h-boron nitride (#194), C atom occupying a B lattice site next to a C atom occupying a B lattice site (CB–CB), at the measured lattice, charge +1, spin 1/2, about C2v symmetry, nucleus: N with 1 C at 1.39 Å and 2 B at 1.46 to 1.47 Å, 1.39 Å from the atom with the most spin, mean of 2 alike
functional: r²SCAN on HSE06 geometries
remark: in a test radical the isotropic part was over 25% off the all-electron value
¹⁴N isotropic hyperfine coupling constant: 0.96 MHz
axial part b of the ¹⁴N hyperfine interaction (A∥ = a$_{iso}$ + 2b): 3.19 MHz

aluminium nitride (AlN), N self-interstitial next to an Y atom occupying an Al lattice site ($\mathrm{N_{i}}$–$\mathrm{Y_{Al}}$), charge 0, spin 1/2, about Cs symmetry, nucleus: N with 4 Al at 1.88 to 1.91 Å, 2.79 Å from the atom with the most spin, mean of 2 alike
functional: r²SCAN on HSE06 geometries
remark: in a test radical the isotropic part was over 25% off the all-electron value
¹⁴N isotropic hyperfine coupling constant: 6.34 MHz
axial part b of the ¹⁴N hyperfine interaction (A∥ = a$_{iso}$ + 2b): 1.72 MHz

wurtzite GaN (P63mc), Ca on Ga's site next to Mg on Ga's site, charge 0, spin 1, about C1 symmetry, nucleus: N with 3 Ga at 1.95 to 1.99 Å and 1 Ca at 2.27 Å, 3.85 Å from the atom with the most spin
functional: DD-PBE0 on HSE06 geometries
¹⁴N isotropic hyperfine coupling constant: 11.9 MHz
axial part b of the ¹⁴N hyperfine interaction (A∥ = a$_{iso}$ + 2b): 16.4 MHz
¹⁴N nuclear quadrupole coupling constant: 3.43 MHz
N↑ − N↓ in the atom's Voronoi cell: 0.690 electrons

beta-Si3N4 (P63/m), Mg on Si's site next to P on Si's site, charge +1, spin 1, about C1 symmetry, nucleus: N with 2 Si at 1.72 to 1.74 Å and 1 Mg at 1.98 Å, 3.17 Å from the atom with the most spin
functional: DD-PBE0 on HSE06 geometries
¹⁴N isotropic hyperfine coupling constant: 9.94 MHz
axial part b of the ¹⁴N hyperfine interaction (A∥ = a$_{iso}$ + 2b): 17.0 MHz
¹⁴N nuclear quadrupole coupling constant: 4.85 MHz
N↑ − N↓ in the atom's Voronoi cell: 0.717 electrons

monoclinic HfO2 (P21/c), Ti on Hf's site next to interstitial N, charge +2, spin 1/2, about C1 symmetry, nucleus: N with 2 O at 1.35 to 1.36 Å, 3 Hf at 2.43 to 2.93 Å and 1 Ti at 2.59 Å, part of the defect and with the most spin
functional: PBEsol on HSE06 geometries
¹⁴N isotropic hyperfine coupling constant: 26.6 MHz
axial part b of the ¹⁴N hyperfine interaction (A∥ = a$_{iso}$ + 2b): 37.5 MHz
¹⁴N nuclear quadrupole coupling constant: 4.97 MHz
N↑ − N↓ in the atom's Voronoi cell: 0.607 electrons

gallium monoarsenide (GaAs), Si atom occupying a Ga lattice site next to a N atom occupying an As lattice site (SiGa–NAs), charge 0, spin 1/2, about Cs symmetry, nucleus: N with 1 Si at 1.83 Å and 3 Ga at 2.14 to 2.16 Å, part of the defect, 1.83 Å from the atom with the most spin
functional: PBEsol on HSE06 geometries
remark: this charge is never the stable one; probably depends on the cell's size
¹⁴N isotropic hyperfine coupling constant: 124 MHz
axial part b of the ¹⁴N hyperfine interaction (A∥ = a$_{iso}$ + 2b): 0.27 MHz
¹⁴N nuclear quadrupole coupling constant: 0.41 MHz
N↑ − N↓ in the atom's Voronoi cell: 0.058 electrons

hafnium zirconate (HfZrO$_4$) (#7), Ta atom occupying a Hf lattice site next to a N atom occupying an O lattice site (TaHf–NO), polar orthorhombic phase, Hf and Zr in alternate (001) planes, charge +1, spin 1/2, on the O site with 2 Hf and 1 Zr at a mean 2.11 Å, about C1 symmetry, nucleus: N with 1 Ta at 2.00 Å, 1 Hf at 2.25 Å and 1 Zr at 2.28 Å, part of the defect and with the most spin
functional: r²SCAN on HSE06 geometries
remark: this charge is never the stable one; in a test radical the isotropic part was over 25% off the all-electron value
¹⁴N isotropic hyperfine coupling constant: 45.1 MHz
axial part b of the ¹⁴N hyperfine interaction (A∥ = a$_{iso}$ + 2b): 36.8 MHz

sinoite (disilicon dinitride oxide), Sc atom occupying a Si lattice site (ScSi), charge +1, spin 1, about C1 symmetry, nucleus: N with 2 Si at 1.75 to 1.76 Å and 1 Sc at 2.17 Å, with the most spin
functional: HSE06
¹⁴N isotropic hyperfine coupling constant: 12.7 MHz
axial part b of the ¹⁴N hyperfine interaction (A∥ = a$_{iso}$ + 2b): 18.4 MHz
¹⁴N nuclear quadrupole coupling constant: 4.89 MHz
EFG asymmetry parameter η: 0.46
N↑ − N↓ in the atom's Voronoi cell: 0.805 electrons
s-orbital spin population in the atom's PAW sphere: 0.019 electrons